Computed values

Compound, Space group, Case, Functional, Remark, Result
a-HfO2 (6.7 OH/nm²), -, "reaction [C4H10O3Si]H* + HfCp(NMe2)3 → [C4H10O3Si]Hf(C5H5)(NMe2)2* + HNMe2 (HfCp(NMe2)3 = (cyclopentadienyl)tris(dimethylamido)hafnium) at a full inhibitor layer of butyltrihydroxysilane (bound by Si(nBu)(OH)3 + OH* → SiC4H11O3* + H2O; 4.2 per nm²), 1.19 nm² cell", rev-vdW-DF2//r2SCAN+rVV10, not checked against measurements; one patch of a glass that a learned potential made; the reference layer relaxed to a lower form; the separated products may be too high, "ΔE, separated reactants → separated products -0.44 eV"
gaseous Rh(NH2NH)(CO)4, -, -, ωB97X-D3(BJ), "a species has a lower, rearranged form", permanent electric dipole moment (μ) 2.35 D
adatom of H on free-standing monolayer WSe2 (2H) under 2% biaxial tension, -, -, r2SCAN+rVV10 + SOC, the same atoms are lower as another defect; such values missed their lab check, trap level Et − Ev (+/0) 0.57 eV; trap depth Ec − Et (+/0) 0.60 eV; ε(+1/0) − E_vac -4.60 eV; trap level Et − Ev (0/-) 1.29 eV; trap depth Ec − Et (0/-) -0.13 eV; ε(0/-1) − E_vac -3.87 eV
indium gallium zinc oxide (InGaZnO4), P2/m, "N(O), Ga and Zn ordered in rows, charge +1, spin 1, on the O site with 2 Ga and 2 Zn at a mean 1.99 Å, about Cs symmetry, nucleus: Ga with 4 O at 1.84 to 1.88 Å, 2.67 Å from the atom with the most spin", HSE06 hybrid DFT, this charge is never the stable one; the isotropic part lacks core polarization, ⁶⁹Ga A-tensor eigenvalue of least magnitude -27.8 MHz; gallium-69 hyperfine parameter along the principal axis of second-strongest coupling -29.6 MHz; principal value of A(⁶⁹Ga) with the greatest magnitude -29.7 MHz
bare Cu(111) slab, -, "reaction Hf(OtBu)4 → C16H35HfO4* + H* (by C-H scission; Hf(OtBu)4 = tetrakis(tert-butoxo)hafnium) at a full inhibitor layer of pyridine (bound by pyridine → C5H4N* + ½ H2; 4.7 per nm²), 1.48 nm² cell", rev-vdW-DF2//r2SCAN+rVV10, "not checked against measurements; the inhibitors move aside, over an unknown barrier", reaction energy from the separated reactants to the adsorbed products 2.36 eV
antiparallel bilayer of boron phosphide on MoS2 midway between AbA Ba and AbA Cb stacking, -, "sites lettered from the bottom, anions in capitals, strained to a common lattice", rev-vdW-DF2, not checked against measurements, potential step ΔV (upper minus lower vacuum) 224.0 mV
GaAl7N8, Cm, "interstitial H, an ordered alloy", r2SCAN meta-GGA, -, Bader charge on H for defect charge state q = +1 0.24 e; Bader charge on H for defect charge state q = -1 -0.88 e
zirconium trialuminide (Al3Zr), Pm-3m, "Zr(i), in an open site, not as a dumbbell, lowest such form found", r2SCAN + dilute-defect thermodynamics, not checked against measurements, Arrhenius formation energy at 300 °C at exact stoichiometry 3.47 eV; effective formation energy at 300 °C with 0.2 at.% excess Al 4.14 eV; effective formation energy at 300 °C with 0.2 at.% excess Zr 2.68 eV
CH3CH2C(O)CCHCHC on Co(0001), -, -, rev-vdW-DF2, this method missed its lab check, "formation energy (gas-phase references: CH4, H2O, H2) 6.65 eV"
"originally adsorbate-free bixbyite In2O3(111) following oxygen-to-chlorine exchange (5.1 O removed per nm², 2 Cl added per O removed)", -, 1.78 nm² cell, r2SCAN+rVV10, "a rebuilt layer, which a real surface needn't reach", HOMO level of the slab's upper half relative to vacuum -7.93 eV; conduction band minimum of the slab's upper half relative to vacuum -5.40 eV
NH3* on Si-terminated TiSi(210) (cell axes b < c < a), -, -, rev-vdW-DF2, -, "adsorption-induced change in zero-point energy 0.1 eV; adsorbate net charge from Bader charge analysis 0.05 e; adsorbate-induced work function change, one adsorbate per 0.97 nm² -0.86 eV; highest unscaled harmonic adsorbate frequency ω_max 3459 cm^-1"
ZnO (P63mc) with S on 2.78% of the O sites (1.2×10²¹ cm⁻³), -, "periodic array of neutral dopants, at the undoped r2SCAN lattice, no spin-orbit coupling", HSE06 on r2SCAN geometries, not checked against measurements, "shift of the valence band maximum on doping, referenced to the host atomic cores 0.190 eV; Bloch character retained by the valence band edge 60 %; sulfur character of the valence band edge 16 %; ΔEC on doping (host-core aligned) 0.090 eV; conduction-band-edge spectral weight after doping 97 %; percentage contribution of sulfur to the conduction band minimum (CBM) 1.4 %"
a-In-Zn-O (cation ratio In:Zn = 5:1), -, "In atom (neighbours O at 2.05, 2.14, 2.20, 2.26 and 2.32 Å; nearest metal In at 3.29 Å; 3.48 Å from the defect) at an O vacancy (charge +1; the missing O was bonded to 3 In; nearest metals In at 2.3 Å, In at 2.4 Å, In at 2.8 Å, In at 3.0 Å and In at 3.2 Å)", HSE06 on r2SCAN geometries, not checked against measurements; a learned potential made the glass; it may ionize in a larger cell; this method's Ga and In couplings were 30 to 70% too small in two measured radicals; the isotropic part lacks core polarization; this form is never the stable one in HSE06, Fermi contact term for ¹¹⁵In 173 MHz; principal ¹¹⁵In hyperfine coupling constant of least magnitude 171 MHz; principal value of A(¹¹⁵In) with the second-largest magnitude 172 MHz; principal value of A(¹¹⁵In) with the largest magnitude 176 MHz
α-cristobalite SiO2(101) with 4.9 Q3 silanols (single Si-OH) per nm², -, "reaction O-H* + Hf(NEt2)4 → O-Hf(NEt2)3* + HNEt2 (first ligand exchange), 1.63 nm² cell", RPBE//r2SCAN+rVV10, not checked against measurements; includes a rearrangement after desorption; other bonds change too, desorption energy of the volatile product -1.71 eV
the reaction MoO2(NH2)Cl2* → MoO2(NH)Cl2* + H* on Mo/N-terminated β-Mo2N(001), -, -, rev-vdW-DF2, this method puts whole depositions too far uphill, ΔE_rxn (species adsorbed separately) 0.48 eV
"polar orthorhombic HfO2 (No. 29) with Al on 12.5% of cation sites, filling adjacent cation planes perpendicular to the b axis one after another, and compensating vacancies on 3.12% of O sites", -, "stress-free, Hf28Al4O62 cell", HSE06 hybrid DFT, -, "mean static relative permittivity at constant strain 22.6; static dielectric constant along the long a axis at fixed strain 20.7; ε22(0), electronic plus ionic, at fixed strain 20.4; static dielectric constant parallel to the polarization axis c at constant strain 26.6"
gallium mononitride (GaN), P6_3mc, "I1 stacking fault on (0001), under 2% tensile biaxial strain in the plane", r2SCAN meta-GGA, not checked against measurements, fault energy per unit area 30.2 mJ/m²
cubic cadmium(II) telluride, -, "H(i), charge +1, C3v symmetry, atom: the defect's H, with 1 Te as neighbours", r2SCAN meta-GGA, -, Einstein frequency along the stiffest axis (all other atoms fixed) 2000 cm^-1; middle principal Einstein frequency of the atom with the rest of the lattice held fixed 313 cm^-1; Einstein wavenumber along the softest principal axis (all other atoms fixed) 309 cm^-1
ZrO2 with an amorphous structure, -, "reaction Zr-O + H2 → Zr-H + H-O of one molecule with one Zr-O bond, at one 2.01 Å bond picked for a low transition state, with the attacked Zr bonded to 7 O, and the leaving O to 2 Zr at an angle of 150° to the bond, in the product", r2SCAN+rVV10, a learned potential made the glass; other bonds change too; the attacked bond doesn't fully break, attacked-Zr Bader charge 2.62 e; Bader charge of the leaving oxygen -1.31 e; QTAIM charge of the molecule's attacking H atom -0.52 e; Bader effective charge of the H atom that undergoes transfer 0.64 e
gaseous ZrCp2Me, -, name: bis(cyclopentadienyl)(methyl)zirconium, ωB97M-V//ωB97X-D3(BJ), not checked against measurements; a ground state's spin is unsure, EA (adiabatic) 0.17 eV; anion vertical electron detachment energy (VEDE) 0.22 eV
HfAl, Cmcm, substitutional Cl (Cl_Hf) in the off-centre configuration, RPBE + defect scattering theory, not checked against measurements, "Δρ0,avg/c in the dilute limit 38.5 μΩ cm per at.%"
"polar orthorhombic (Pca21) ZrO2 with La on 6.25% of the cation sites, Ti on 3.12% of the cation sites and compensating vacancies on 1.56% of the O sites", -, "stress-free, one quasi-random Zr29La2TiO63 cell, uniform polarization reversal with oxygen crossing the cation planes, through Pbcm", r2SCAN+rVV10, -, transition-state volume per cation 33.62 Å³; theoretical band gap (at the transition state) 3.47 eV
Na_W defect in a free-standing 2H-WS2 monolayer, -, -, r2SCAN+rVV10, "a lower bound, as the guest's own compounds aren't counted; not checked against measurements", "formation energy of the neutral defect, W-rich, relative to body-centred cubic Na 5.03 eV; formation energy of the neutral defect, S-rich, relative to body-centred cubic Na 2.48 eV"
the reaction SiFI* → SiI* + F* on Si-terminated NbSi2(10-12), -, -, harmonic transition-state theory on optB88-vdW//rev-vdW-DF2, the same calculation in rev-vdW-DF2 missed its lab check on barriers; the surface itself rearranges, log10 k_fwd (s⁻¹) at 200 °C 8.4; log10 k_fwd (s⁻¹) at 300 °C 9.1; log10 k_fwd (s⁻¹) at 400 °C 9.6
the reaction CH3CHCH* → CH3CCH* + H* on Ru(10-11), -, -, optB88-vdW//rev-vdW-DF2, not checked against measurements, ΔE_rxn (species adsorbed separately) -0.58 eV
single Na atom inserted into an amorphous SiCN:H network with 39 at.% H, -, "charge 0, mean over cells", DD-PBE0 on r2SCAN geometries, not checked against measurements; the glass is a bond-switching model; charge or spin leaves the guest in some cells, barrier to diffuse 10 Å from its lowest-energy site 0.91 eV
Si3Ge (space group P-4m2) with 4.17% of the Si atoms replaced by Te (1.5×10²¹ cm⁻³), -, "ordered alloy, periodic array of neutral dopants, site beside 2 Si and 2 Ge, at the undoped r2SCAN lattice, site symmetry mm2, no spin-orbit coupling", r2SCAN meta-GGA, "not checked against measurements; another form is close in energy, and other methods may prefer it; the sampled k-points may miss some valleys", EF − E_CBM of the pure host at equal electron concentration with a homogeneous compensating background charge 0.711 eV
β-trisilicon tetranitride, -, "P(Si)–C(N) complex, charge 0, C1 symmetry, local vibrational mode: the 2nd highest of 2, mostly of atoms other than the defect's P and C, in a phonon gap", r2SCAN meta-GGA, "its lab check passed, but had no case like this", harmonic vibrational frequency 822 cm^-1; harmonic vibrational frequency with one ¹⁴N atom 1.69 Å from the defect's P replaced by ¹⁵N 807 cm^-1
amorphous In-Ga-Zn-O (In:Ga:Zn = 1:2:1), -, "Zn atom (bonded to 4 O; 3.98 Å from the defect) at interstitial H (charge +1; as a hydroxyl; nearest metals Zn at 2.5 Å, Zn at 2.5 Å, Zn at 2.5 Å, Ga at 3.2 Å and Ga at 3.2 Å)", r2SCAN meta-GGA, "not checked against measurements; a learned potential made the glass; without the cell's charged background, about 0.2 eV higher per unit of positive charge; with the core hole its sign may differ", "ΔEB(Zn 1s, initial state) with respect to the pristine-film Zn average -0.26 eV; Zn 1s BE shift (initial state only, same atom, defective minus pristine) 0.03 eV"
Ru(acac)2(CO) adsorbed on Ru/Si-terminated CsCl-type RuSi(110), -, acac: acetylacetonate, rev-vdW-DF2, -, shortest adsorbate-to-substrate Ru–Si bond distance 2.46 Å; minimum Ru-Ru bond length between adsorbate and surface 2.88 Å; shortest adsorbate-to-substrate C–Ru bond distance 2.15 Å; max. C-C bond length (adsorbate) 1.51 Å; longest intra-adsorbate Ru-O bond length 2.11 Å; longest intra-adsorbate C-O bond length 1.29 Å
"polar orthorhombic HfO2 (S.G. 29, Pca21), 1.56% O site vacancies, uncompensated", -, "clamped to the polar phase's (001) plane at -2% biaxial strain, in its own lowest orientation, Hf32O63 cell", r2SCAN meta-GGA, not checked against measurements, energy above the polar Pca2_1 film -21.9 meV per formula unit
"Si-doped GaAs (F-43m, 6.9×10²⁰ cm⁻³, 3.12% of Ga sites substituted)", -, "periodic array of neutral dopants, at the undoped r2SCAN lattice, no spin-orbit coupling", HSE06 on r2SCAN geometries, this method missed its lab check, theoretical Eg(charged) − Eg(neutral) for the undoped host with as many extra electrons in jellium -0.016 eV